Calculated properties

When one H2O molecule in amorphous phase of Y₂Si₂O₇ (at one cell's bottleneck, in a ring of 3 Y, 3 Si and 6 O atoms, centred 1.95 Å from the nearest atom of the undisturbed glass, closest contact H to O 1.47 Å) is calculated with transition-state theory on r²SCAN+rVV10 (remark: not checked against measurements; a learned potential made the glass; for the intact gas, which may also react with the glass; a lower path may be missing; uncertain by an order of magnitude or more; a real film may be far more permeable), the log10 permeability coefficient (mol m⁻¹ s⁻¹ Pa⁻¹) for that cell at 200 °C, dilute gas is -26.4, the log10 permeability coefficient (mol m⁻¹ s⁻¹ Pa⁻¹) for that cell at 400 °C, dilute gas is -23.4 and the log10 permeability coefficient (mol m⁻¹ s⁻¹ Pa⁻¹) for that cell at 900 °C, dilute gas is -20.2.

We ran r²SCAN on an O atom (bonded to 2 Ga and 1 Zn at 1.85 to 1.96 Å) in amorphous indium gallium zinc oxide with an atomic ratio of In:Ga:Zn = 1:3:6 (defect-free, melt-quenched sample 5) (remark: such values missed their lab check; a learned potential made the glass) and found that its ¹⁷O C_Q is 4.54 MHz and its EFG asymmetry parameter η is 0.53.

We ran transition-state theory on rev-vdW-DF2//r²SCAN+rVV10 on the reaction N-H* + BCl3 → N-BCl2* + HCl (first ligand exchange) on TiN(111), with a full layer of NH in the places of the next N (0.93 nm² cell) (remark: r2SCAN+rVV10 missed its lab check on barriers) and found that its log10 of the rate constant in s⁻¹ from the adsorbed state at 300 °C is 7.5 and its log10 of the rate constant in s⁻¹ from the adsorbed state at 400 °C is 8.4.

When a hydroxyl's O at interstitial H (charge +1) in amorphous indium gallium zinc oxide with an atomic ratio of In:Ga:Zn = 2:2:1 is calculated with LAK on r²SCAN geometries (remark: such values missed their lab check; a learned potential made the glass; some sites include a lasting rearrangement of the glass), the mean magnitude of the ¹⁷O quadrupolar coupling constant C_Q over 33 sites is 5.63 MHz, the lower end of the range of ¹⁷O C_Q magnitudes across 33 sites is 2.82 MHz, the ¹⁷O C_Q magnitude (max of 33 sites) is 7.25 MHz and the SD (1σ) of abs(C_Q) for ¹⁷O over 33 sites is 0.91 MHz.

When Co_Cd in zincblende CdTe (at the chemical-potential limit giving the lowest formation energy, Δμ(Co) = 0 eV, Δμ(Cd) = -0.72 eV (elemental references)) is calculated with r²SCAN+rVV10 with HSE06 band edges (remark: not checked against measurements), the formation energy at the VBM for charge state 0 is 0.51 eV, the formation energy at the VBM for charge state -1 is 1.97 eV and the energy of defect formation with the Fermi level at the gap centre is 0.51 eV.

We ran LAK on r²SCAN geometries on an O atom (bonded to 3 In; to 4 In without the defect; 3.64 Å from the defect) at an O vacancy (charge 0; the missing O was bonded to 3 In; nearest metals In at 1.5 Å, In at 2.2 Å, In at 2.6 Å, In at 3.5 Å and Zn at 3.5 Å) in amorphous indium gallium zinc oxide with an atomic ratio of In:Ga:Zn = 5:1:6 (remark: such values missed their lab check; a learned potential made the glass; includes a lasting rearrangement of the glass) and found that its ¹⁷O C_Q is 4.68 MHz.

When Si–O bond cleavage in Si(OH)₃-OGa(OH)₂(H₂O) (gallium silicate cluster model) by HF with H₃O⁺ in aqueous solution (associative alternative to the most favorable pathway found, 1 M etchant as a preformed complex, 3 added explicit waters) is calculated with LC-ωPBE-D3(BJ)/SMD//B3LYP-D4 (remark: this method missed its lab check; the metal has fewer neighbors than in many solids, so may react far more easily than its film; the metal may hold too few waters; forms with a further bridge, which can be much lower, were left out), the Gibbs free energy of activation ΔG‡ at 25 °C for the greatest climb from the reactants or any previously reached minimum is 62.9 kJ/mol.

When a V_N–H complex near the Si₃N₄/polar Al₀.₂₅Ga₀.₇₅N interface (in Al₀.₂₅Ga₀.₇₅N, 1.4 Å from the metal-polar Al₀.₂₅Ga₀.₇₅N(0001)/Si₃N₄ interface (no. 1)) is calculated with HSE06 (remark: one site in one model; the passivant doesn't stay bonded at the defect; its depth differs with its charge; not checked against measurements), the E_bind(H) referenced to H interstitial 5.8 Å deep in Al₀.₂₅Ga₀.₇₅N, EF at valence-band maximum of Al₀.₂₅Ga₀.₇₅N, positive for binding is -0.03 eV and the binding energy (bound if positive) versus interstitial H at a depth of 5.8 Å in Al₀.₂₅Ga₀.₇₅N, Fermi energy at mid-gap of Al₀.₂₅Ga₀.₇₅N is 0.62 eV.

We ran r²SCAN on HSE06 geometries on the V_O-Al_La complex in A-La₂O₃ (charge +1, spin 1/2, on the O site with 6 La at a mean 2.73 Å, about Cs symmetry, nucleus: La with 7 O at 2.38 to 2.70 Å, 6.15 Å from the atom with the most spin) (remark: the isotropic part lacks core polarization) and found that its isotropic part of the ¹³⁹La hyperfine tensor is 14.4 MHz and its anisotropic ¹³⁹La hyperfine coupling constant b (A∥ = a + 2b) is 0.25 MHz.

When an unsupported nanowire of diameter 1.03 nm with its axis along [21̄1̄0], made of hexagonal Ti (P6₃/mmc, hexagonal) (14 atoms per unit cell) is calculated with RPBE on rescaled r²SCAN geometries (remark: this method missed its lab check on elements' work functions), the WF is 3.61 eV.

We ran r²SCAN+rVV10 on the band of the bend of CH bonded to two C and Ru (mixed with the C-C stretch of CH bonded to two C and Ru; wag of CH2 bonded to two C; the highest in wavenumber of 5 such; one mode per cell) at the reacting site after the step Si-H* + Ru(EtCp)(dmpd) → Si-Ru(EtCp)* + Hdmpd (dmpd = 2,4-dimethylpentadienyl) on (2×1)-reconstructed Si(100) surface with each dimer atom capped by a single H (1.2 nm² surface cell) (remark: the product may have lower forms) and found that its harmonic frequency is 1328 cm-1.

We ran PBE0-D3(BJ)/SMD//B3LYP-D4 on the HF-induced splitting of the Si–N bond in a water-solvated silicon nitride cluster (SiF₃-N(SiH₃)₂) (no extra explicit H2O, [etchant] = 1 M, associative mechanism) (remark: this method missed its lab check; ωB97M-V's Si-N barriers are far below those from measured etch rates) and found that its Gibbs free energy of activation ΔG‡ at 25 °C for the greatest climb from the reactants or any previously reached minimum is 93.2 kJ/mol and its lg(k/s⁻¹) per bond from Eyring theory at 25 °C and c(etchant) = 1 mol/L is -3.5.

When I_Se in cubic MgZn₃Se₄ (P4̄3m, cubic) (ordered alloy, chemical potentials referenced to the elemental phases) is calculated with HSE06 (remark: not checked against measurements), the energy of defect formation with the Fermi level at the gap centre is 0.72 eV, the preferred defect charge q with the electron chemical potential at mid-gap is 1 e and the formation energy at the VBM for charge state +1 is -0.60 eV.

We ran r²SCAN on Nb diffusing by the vacancy mechanism in hexagonal MoP (P6̄m2, hexagonal) (Mo-site species + V_Mo pair, chemical-potential range cut off by elemental precipitation or spontaneous vacancies, stability against other compounds not imposed) (remark: this method missed its lab check; a structure wasn't relaxed in its final electronic state; diffusion in real samples may be far faster) and found that its activation energy of diffusion with equilibrium vacancies, Mo-rich is 6.35 eV and its activation energy of diffusion with equilibrium vacancies, P-rich is 4.94 eV.

When the Zr_Al-Zr_Al complex in w-AlN (lowest formation energy configuration for each q) is calculated with HSE06 (remark: the spin is unsure; not checked against measurements), the Fermi level above EV at which the stable charge state changes between 0 and -1, for a hydrostatic volume change of -1.5% is 4.769 eV, the Fermi level above EV at which the stable charge state changes between 0 and -1, for a hydrostatic volume change of +1.5% is 4.735 eV, the ε(0/-1) − E_VBM at -2% biaxial (001) strain is 5.010 eV, the ε(0/-1) − E_VBM at +2% biaxial (001) strain is 4.505 eV, the CTL (0/-1) from the valence band edge at -1% strain, [100] uniaxial loading, most favourable orientation is 4.786 eV and the CTL (0/-1) from the valence band edge at +1% strain, [100] uniaxial loading, most favourable orientation is 4.678 eV.

When thermal ALD of CuAl2 on Al/Cu-terminated θ-CuAl2(101) from Cu(P(CH3)3)Cp, then Al(CH3)3, then H2 (doses: 10 Pa for 2 s then 100 Pa for 10 s then 100 Pa for 10 s, with 5 s purges) is calculated with a mean-field microkinetic model on r²SCAN+rVV10//rev-vdW-DF2 (worse than guessing on published processes) (remark: this model missed its lab check; the precursor already loosens a ligand as it lands; the model has no sink for the precursor's carbon, so any that stays limits growth; saturation is unsure, as dense layers rebuild the surface; self-limited growth, off the film's composition, with solid C favoured), the net growth per cycle of aluminum at a deposition temperature of 100 °C is 0.00 atoms/nm² and the net growth per cycle of copper at a deposition temperature of 100 °C is 2.6 atoms/nm².